DFT results

[PBEsol] AuBaGe2 (Cmcm, no. 63): lowest optical phonon at the zone centre (negative if imaginary) = 50.89 cm⁻¹
[rVV10] F2NbS2 (P-1, no. 2): volume = 17.0 Å³/atom